Within scalar-relativistic r2SCAN, an isolated neutral Sn–Tl atom pair (lowest electronic state found, relative to the separate atoms) (remark: not checked against measurements; lacks spin-orbit coupling, which matters here) is found to have an interaction energy at a separation of 2 Å of 3.546 eV, an interaction energy at a separation of 2.2 Å of 0.427 eV, an interaction energy at a separation of 2.4 Å of -1.182 eV and an interaction energy at a separation of 2.6 Å of -1.872 eV.

Within scalar-relativistic Hartree-Fock, an isolated neutral Al–Co atom pair (lowest electronic state found, relative to the separate atoms) (remark: not checked against measurements) is found to have an interaction energy at a separation of 1 Å of 58.76 eV, an interaction energy at a separation of 1.1 Å of 38.30 eV, an interaction energy at a separation of 1.2 Å of 25.67 eV, an interaction energy at a separation of 1.3 Å of 17.87 eV, an interaction energy at a separation of 1.4 Å of 12.81 eV and an interaction energy at a separation of 1.5 Å of 9.300 eV.

an isolated neutral Mn–Os atom pair (lowest electronic state found, relative to the separate atoms) was studied in scalar-relativistic MP2 (remark: not checked against measurements; lacks spin-orbit coupling, which matters here), where its interaction energy at a separation of 1 Å equals 131.7 eV, its interaction energy at a separation of 1.1 Å equals 76.54 eV, its interaction energy at a separation of 1.2 Å equals 43.13 eV, its interaction energy at a separation of 1.8 Å equals 2.664 eV and its interaction energy at a separation of 2 Å equals 1.012 eV.

an isolated pair of neutral Ni and I atoms (lowest electronic state found, relative to the separate atoms) was studied in scalar-relativistic ωB97M-V (remark: not checked against measurements), where its interaction energy at a separation of 1.3 Å equals 38.56 eV, its interaction energy at a separation of 1.4 Å equals 23.83 eV, its interaction energy at a separation of 1.5 Å equals 14.29 eV, its interaction energy at a separation of 1.6 Å equals 8.029 eV, its interaction energy at a separation of 1.8 Å equals 1.186 eV and its interaction energy at a separation of 2 Å equals -1.810 eV.

Within scalar-relativistic CCSD(T), an isolated neutral Mg–Co atom pair (lowest electronic state found, relative to the separate atoms) (remark: not checked against measurements) is found to have an interaction energy at a separation of 0.45 Å of 876.7 eV, an interaction energy at a separation of 0.5 Å of 643.3 eV, an interaction energy at a separation of 0.6 Å of 370.6 eV, an interaction energy at a separation of 0.7 Å of 228.1 eV, an interaction energy at a separation of 0.8 Å of 141.7 eV and an interaction energy at a separation of 0.9 Å of 86.55 eV.

Within scalar-relativistic ωB97M-V, an isolated neutral K–Sn atom pair (lowest electronic state found, relative to the separate atoms) (remark: not checked against measurements) is found to have an interaction energy at a separation of 1.2 Å of 75.59 eV, an interaction energy at a separation of 1.3 Å of 52.47 eV, an interaction energy at a separation of 1.4 Å of 36.41 eV, an interaction energy at a separation of 1.5 Å of 25.32 eV, an interaction energy at a separation of 1.6 Å of 17.69 eV and an interaction energy at a separation of 1.8 Å of 8.771 eV.

an isolated pair of neutral Sb and Ta atoms (lowest electronic state found, relative to the separate atoms) was studied in scalar-relativistic LDA (remark: not checked against measurements), where its interaction energy at a separation of 0.4 Å equals 8160.3 eV, its interaction energy at a separation of 0.45 Å equals 5620.9 eV, its interaction energy at a separation of 0.5 Å equals 3992.4 eV, its interaction energy at a separation of 0.6 Å equals 2167.7 eV, its interaction energy at a separation of 0.7 Å equals 1237.1 eV and its interaction energy at a separation of 0.8 Å equals 726.0 eV.

Within scalar-relativistic r2SCAN, an isolated neutral K–Kr atom pair (lowest electronic state found, relative to the separate atoms) (remark: not checked against measurements) is found to have an interaction energy at a separation of 0.6 Å of 731.8 eV, an interaction energy at a separation of 0.7 Å of 459.3 eV, an interaction energy at a separation of 0.8 Å of 304.3 eV, an interaction energy at a separation of 0.9 Å of 205.7 eV, an interaction energy at a separation of 1 Å of 139.3 eV and an interaction energy at a separation of 1.1 Å of 96.18 eV.

an isolated pair of neutral La and Lu atoms (lowest electronic state found, relative to the separate atoms) was studied in scalar-relativistic MP2 (remark: not checked against measurements; far from CCSD(T), as second order isn't enough), where its interaction energy at a separation of 1.6 Å equals 22.37 eV and its interaction energy at a separation of 1.8 Å equals 9.118 eV.

a system of two uncharged Ar atoms in free space (lowest electronic state found, relative to the separate atoms) was studied in scalar-relativistic LDA (remark: the same calculation in r2SCAN missed its lab check on noble gases' repulsion below 80 eV), where its interaction energy at a separation of 0.45 Å equals 1025.2 eV, its interaction energy at a separation of 0.5 Å equals 776.0 eV, its interaction energy at a separation of 0.6 Å equals 478.0 eV, its interaction energy at a separation of 0.7 Å equals 317.5 eV, its interaction energy at a separation of 0.8 Å equals 211.9 eV and its interaction energy at a separation of 0.9 Å equals 139.6 eV.

an isolated neutral Be–Cr atom pair (lowest electronic state found, relative to the separate atoms) was studied in scalar-relativistic Hartree-Fock (remark: not checked against measurements), where its interaction energy at a separation of 0.7 Å equals 88.83 eV, its interaction energy at a separation of 0.8 Å equals 53.89 eV, its interaction energy at a separation of 0.9 Å equals 34.07 eV, its interaction energy at a separation of 1 Å equals 23.07 eV, its interaction energy at a separation of 1.1 Å equals 16.49 eV and its interaction energy at a separation of 1.2 Å equals 11.96 eV.

Within scalar-relativistic CCSD(T), an isolated neutral K–Cr atom pair (lowest electronic state found, relative to the separate atoms) (remark: not checked against measurements) is found to have an interaction energy at a separation of 0.5 Å of 910.7 eV, an interaction energy at a separation of 0.6 Å of 533.7 eV, an interaction energy at a separation of 0.7 Å of 306.6 eV, an interaction energy at a separation of 0.8 Å of 180.2 eV, an interaction energy at a separation of 0.9 Å of 114.7 eV and an interaction energy at a separation of 1 Å of 76.84 eV.

Within scalar-relativistic MP2, an isolated pair of neutral Ru and Lu atoms (lowest electronic state found, relative to the separate atoms) (remark: not checked against measurements; less sure, as one determinant describes the pair poorly; far from CCSD(T), as second order isn't enough) is found to have an interaction energy at a separation of 1.5 Å of 9.659 eV, an interaction energy at a separation of 1.6 Å of 2.945 eV and an interaction energy at a separation of 1.8 Å of -2.700 eV.

a system of two uncharged Cl atoms in free space (lowest electronic state found, relative to the separate atoms) was studied in scalar-relativistic PBE0 (remark: not checked against measurements), where its interaction energy at a separation of 0.45 Å equals 938.7 eV, its interaction energy at a separation of 0.5 Å equals 703.6 eV, its interaction energy at a separation of 0.6 Å equals 426.7 eV, its interaction energy at a separation of 0.7 Å equals 278.9 eV, its interaction energy at a separation of 0.8 Å equals 187.9 eV and its interaction energy at a separation of 0.9 Å equals 123.0 eV.

an isolated neutral Ar–I atom pair (lowest electronic state found, relative to the separate atoms) was studied in scalar-relativistic Hartree-Fock (remark: not checked against measurements), where its interaction energy at a separation of 0.25 Å equals 9884.6 eV, its interaction energy at a separation of 0.3 Å equals 6538.8 eV, its interaction energy at a separation of 0.35 Å equals 4415.7 eV, its interaction energy at a separation of 0.4 Å equals 3108.8 eV, its interaction energy at a separation of 0.45 Å equals 2269.5 eV and its interaction energy at a separation of 0.5 Å equals 1709.3 eV.

Within scalar-relativistic CCSD(T), an isolated neutral Be–Pd atom pair (lowest electronic state found, relative to the separate atoms) (remark: not checked against measurements) is found to have an interaction energy at a separation of 1.5 Å of -0.252 eV and an interaction energy at a separation of 1.6 Å of -1.302 eV.

an isolated pair of neutral Li and Au atoms (lowest electronic state found, relative to the separate atoms) was studied in scalar-relativistic PBE0 (remark: not checked against measurements), where its interaction energy at a separation of 0.125 Å equals 9759.1 eV, its interaction energy at a separation of 0.15 Å equals 6927.2 eV, its interaction energy at a separation of 0.2 Å equals 3831.0 eV, its interaction energy at a separation of 0.25 Å equals 2349.7 eV, its interaction energy at a separation of 0.3 Å equals 1548.2 eV and its interaction energy at a separation of 0.35 Å equals 1061.7 eV.

an isolated neutral P–Sn atom pair (lowest electronic state found, relative to the separate atoms) was studied in scalar-relativistic PBE0 (remark: not checked against measurements), where its interaction energy at a separation of 0.25 Å equals 7999.2 eV, its interaction energy at a separation of 0.3 Å equals 5335.6 eV, its interaction energy at a separation of 0.35 Å equals 3693.5 eV, its interaction energy at a separation of 0.4 Å equals 2595.0 eV, its interaction energy at a separation of 0.45 Å equals 1872.7 eV and its interaction energy at a separation of 0.5 Å equals 1386.9 eV.

Within scalar-relativistic MP2, an isolated pair of neutral He and Ge atoms (lowest electronic state found, relative to the separate atoms) (remark: not checked against measurements) is found to have an interaction energy at a separation of 0.3 Å of 537.3 eV, an interaction energy at a separation of 0.35 Å of 369.6 eV, an interaction energy at a separation of 0.4 Å of 265.9 eV, an interaction energy at a separation of 0.45 Å of 198.0 eV, an interaction energy at a separation of 0.5 Å of 150.8 eV and an interaction energy at a separation of 0.6 Å of 90.09 eV.

Within scalar-relativistic CCSD(T), an isolated neutral V–Os atom pair (lowest electronic state found, relative to the separate atoms) (remark: not checked against measurements) is found to have an interaction energy at a separation of 0.9 Å of 216.6 eV.

Within scalar-relativistic r2SCAN, an isolated pair of neutral Br and Pb atoms (lowest electronic state found, relative to the separate atoms) (remark: not checked against measurements) is found to have an interaction energy at a separation of 0.35 Å of 9822.3 eV, an interaction energy at a separation of 0.4 Å of 6790.6 eV, an interaction energy at a separation of 0.45 Å of 4789.6 eV, an interaction energy at a separation of 0.5 Å of 3413.6 eV, an interaction energy at a separation of 0.6 Å of 1844.8 eV and an interaction energy at a separation of 0.7 Å of 1078.5 eV.

an isolated pair of neutral Ge and Cs atoms (lowest electronic state found, relative to the separate atoms) was studied in scalar-relativistic r2SCAN (remark: not checked against measurements), where its interaction energy at a separation of 0.3 Å equals 10325.8 eV, its interaction energy at a separation of 0.35 Å equals 6999.7 eV, its interaction energy at a separation of 0.4 Å equals 4886.9 eV, its interaction energy at a separation of 0.45 Å equals 3435.3 eV, its interaction energy at a separation of 0.5 Å equals 2489.3 eV and its interaction energy at a separation of 0.6 Å equals 1409.2 eV.

Within scalar-relativistic Hartree-Fock, an isolated neutral F–Rb atom pair (lowest electronic state found, relative to the separate atoms) (remark: not checked against measurements) is found to have an interaction energy at a separation of 1.6 Å of 2.308 eV and an interaction energy at a separation of 1.8 Å of -1.036 eV.

Within scalar-relativistic r2SCAN, an isolated neutral He–Cs atom pair (lowest electronic state found, relative to the separate atoms) (remark: not checked against measurements) is found to have an interaction energy at a separation of 1.4 Å of 9.515 eV, an interaction energy at a separation of 1.5 Å of 7.006 eV, an interaction energy at a separation of 1.6 Å of 5.133 eV, an interaction energy at a separation of 1.8 Å of 2.714 eV, an interaction energy at a separation of 2 Å of 1.419 eV and an interaction energy at a separation of 2.2 Å of 0.747 eV.

an isolated pair of neutral Ti and Mn atoms (lowest electronic state found, relative to the separate atoms) was studied in scalar-relativistic ωB97M-V (remark: not checked against measurements), where its interaction energy at a separation of 0.5 Å equals 1028.6 eV, its interaction energy at a separation of 0.6 Å equals 528.9 eV, its interaction energy at a separation of 0.7 Å equals 280.1 eV, its interaction energy at a separation of 0.8 Å equals 154.5 eV, its interaction energy at a separation of 0.9 Å equals 88.23 eV and its interaction energy at a separation of 1 Å equals 50.92 eV.

Within scalar-relativistic PBE0, an isolated neutral B–La atom pair (lowest electronic state found, relative to the separate atoms) (remark: not checked against measurements) is found to have an interaction energy at a separation of 0.15 Å of 9259.3 eV, an interaction energy at a separation of 0.2 Å of 5345.4 eV, an interaction energy at a separation of 0.25 Å of 3305.9 eV, an interaction energy at a separation of 0.3 Å of 2174.4 eV, an interaction energy at a separation of 0.35 Å of 1510.3 eV and an interaction energy at a separation of 0.4 Å of 1090.7 eV.

an isolated neutral N–Cl atom pair (lowest electronic state found, relative to the separate atoms) was studied in scalar-relativistic r2SCAN (remark: not checked against measurements), where its interaction energy at a separation of 0.8 Å equals 68.40 eV, its interaction energy at a separation of 0.9 Å equals 36.54 eV, its interaction energy at a separation of 1 Å equals 18.29 eV, its interaction energy at a separation of 1.1 Å equals 8.012 eV, its interaction energy at a separation of 1.2 Å equals 2.337 eV and its interaction energy at a separation of 1.3 Å equals -0.706 eV.

an isolated neutral Kr–Ir atom pair (lowest electronic state found, relative to the separate atoms) was studied in scalar-relativistic r2SCAN (remark: not checked against measurements), where its interaction energy at a separation of 0.8 Å equals 590.7 eV, its interaction energy at a separation of 0.9 Å equals 364.2 eV and its interaction energy at a separation of 1 Å equals 227.4 eV.

an isolated neutral F–Ni atom pair (lowest electronic state found, relative to the separate atoms) was studied in scalar-relativistic r2SCAN (remark: not checked against measurements), where its interaction energy at a separation of 0.125 Å equals 12017.7 eV, its interaction energy at a separation of 0.15 Å equals 8657.5 eV, its interaction energy at a separation of 0.2 Å equals 4903.0 eV, its interaction energy at a separation of 0.25 Å equals 3055.5 eV, its interaction energy at a separation of 0.3 Å equals 2050.8 eV and its interaction energy at a separation of 0.35 Å equals 1417.6 eV.

Within scalar-relativistic LDA, an isolated neutral Mo–Ta atom pair (lowest electronic state found, relative to the separate atoms) (remark: not checked against measurements) is found to have an interaction energy at a separation of 0.8 Å of 597.5 eV, an interaction energy at a separation of 0.9 Å of 350.5 eV and an interaction energy at a separation of 1 Å of 206.2 eV.

Within scalar-relativistic CCSD(T), an isolated neutral He–Te atom pair (lowest electronic state found, relative to the separate atoms) (remark: not checked against measurements) is found to have an interaction energy at a separation of 2.4 Å of 0.344 eV, an interaction energy at a separation of 2.6 Å of 0.176 eV, an interaction energy at a separation of 2.8 Å of 0.085 eV and an interaction energy at a separation of 3 Å of 0.038 eV.

Within scalar-relativistic Hartree-Fock, an isolated neutral K–Ca atom pair (lowest electronic state found, relative to the separate atoms) (remark: not checked against measurements) is found to have an interaction energy at a separation of 1.1 Å of 73.90 eV, an interaction energy at a separation of 1.2 Å of 54.01 eV, an interaction energy at a separation of 1.3 Å of 39.80 eV, an interaction energy at a separation of 1.4 Å of 29.53 eV, an interaction energy at a separation of 1.5 Å of 22.05 eV and an interaction energy at a separation of 1.6 Å of 16.58 eV.